First-principles data

At the HSE06 with spin–orbit coupling level, electrons as charge carriers in rhombohedral BiBaO₃ shows a Seebeck coefficient S at T = 300 K and doping concentration 1e+18 cm⁻³ of -416 μV K⁻¹, a Seebeck coefficient S at T = 300 K and doping concentration 1e+19 cm⁻³ of -224 μV K⁻¹ and a Seebeck coefficient S at T = 300 K and doping concentration 1e+20 cm⁻³ of -75 μV K⁻¹.